Simulation summary

Cu2HgSiTe4 (space group Ama2) by PET-OMat-S+D3(BJ) (machine-learned potential) → volume per atom 28 A^3/atom
orthorhombic Ta₂WMoSi₈ (space group #35), (100)-plane biaxial strain: -1% by DFT (PBE) → DOS within ~0.4 eV of E_F 0.238 states/eV per atom, ΔE vs. the undeformed cell 4.781 meV atom⁻¹, mean biaxial stress (tension positive) -5.479 GPa
Mo₂ReS₃Se₃, atomically thin sheet, ε_biax = +0.75% in plane by LDA+SOC (remark: doubtful) → WF 4.5 eV
PtNi3Ge2Si2 (space group Pm), +1% uniaxial strain along [010] by r2SCAN meta-GGA → DOS within ~0.4 eV of E_F 0.289 states/eV per atom, ΔE vs. the undeformed cell 0.630 meV atom⁻¹, stress along the uniaxial loading direction (positive for tension) 1.239 GPa
PbCdO2 (space group Pmma) by vdW-DF-cx (remark: doubtful: it relaxed to a cell whose proportions differ from the given one's by over 8%; without LO-TO splitting) → top zone-centre optical mode 252 cm-1
tetragonal Hf₂ZrTiS₈ (space group #111), under 10 GPa by DFT-LDA → electron effective mass 0.14 m₀
monoclinic Ga₃Nb₃N₈ (space group #6), (100)-plane biaxial strain: -2% by PET-MAD-S 1.6 (machine-learned potential) → volume per atom 14 A^3/atom
orthorhombic NbTi₂MoC₄ (space group #35) by DFT (PBEsol) → DOS within ~0.2 eV of E_F 0.781 states/eV per atom
tetragonal BiNbO₄ (space group #115) by DFT (PBE) → crystallographic density D_x 7.891 g cm⁻³, mean distance to the closest neighbouring atom 2.130 angstrom, lattice parameter a 3.609 angstrom, c-axis lattice parameter 5.912 angstrom, average of the 4 shortest interatomic distances from the Nb site 1.995 angstrom [measured: BiNbO4 (phase not stated): density 7.297 g/cm³ (from XRD lattice parameters)]
orthorhombic CoAgSi₂ (space group #26) by revPBE → DOS within ~0.2 eV of E_F 0.370 states/eV per atom
tetragonal MgZnTe₂ (space group #115), (110)-plane biaxial strain: +1.6% by PBE+D3(BJ) → electron effective mass 0.12 m₀
rhombohedral InGa₂AlO₆ (space group #146), strained +2.25% in shear between [0001] and [112̄0] by HSE06@PBE → computed smallest valence-to-conduction band gap at the same k-point 4.555 eV
TlGaSSe, atomically thin sheet by DFT (PBEsol) (remark: doubtful) → electron affinity χ 4.6 eV
hexagonal Sr₂Zn₅Cd₅ (space group #187) by PET-OMat-S (machine-learned potential) (remark: without LO-TO splitting) → top zone-centre optical mode 189 cm-1
orthorhombic ZrMnGa₂ (space group #65) by AM05 → magnetic moment per atom 0.6 Bohr magnetons per atom
trigonal Ga₃P₂Sb (space group #156) by DFT (PBEsol) → DOS within ~0.2 eV of E_F 0.037 states/eV per atom
tetragonal Sr₂GaTaO₆ (space group #87), (001)-plane biaxial strain: -0.5% by DFT (PBE) → (001) out-of-plane strain 0.464 %
As₂S₃, atomically thin sheet by DFT (PBEsol) → electron affinity χ 3.8 eV
monoclinic AlB₅N₆ (space group #8), (100)-plane biaxial strain: -3.6% by GFN1-xTB (tight binding) → ΔE vs. the undeformed cell 41.28 meV atom⁻¹, mean biaxial stress (tension positive) -28.70 GPa
W by DFT (PBE) → DOS within ~0.2 eV of E_F 0.459 states/eV per atom, ⟨v_F⟩ 8.012 10⁵ m/s, isotropic shear modulus μ (Hill approximation) 150.1 GPa, Young's modulus (Voigt–Reuss–Hill average) 386.7 GPa, c11 514.5 GPa, c12 199.5 GPa [measured: shear modulus 160.6 GPa (293 K), Young's modulus 410 GPa (bcc), C11 501 GPa (bcc, single crystal, 298 K), C12 203 GPa (bcc, single crystal)]
monoclinic Ta₄WTiC₆ (space group #12), (100)-plane biaxial strain: -2.4% by DFT-LDA → computed energy band gap 0.0 eV
rhombohedral MgAl₂SnO₆ (space group #155), under 4 GPa by SCAN → orientationally averaged effective hole mass (harmonic average) 0.743 m₀
NbWSi4 (space group C2/m), +2.25% biaxial strain in the (100) plane, other dimensions held by DFT (PBE) → mean distance to the closest neighbouring atom 2.666 angstrom, shortest Si nearest-neighbour distance 2.654 angstrom, d_max from Si to its first coordination shell 2.768 angstrom
tetrataenite (NiFe), +3% equibiaxial strain in (100), other strain components zero by SevenNet-l3i5 (machine-learned potential) → ΔE vs. the undeformed cell 31.25 meV atom⁻¹, mean biaxial stress (tension positive) 13.86 GPa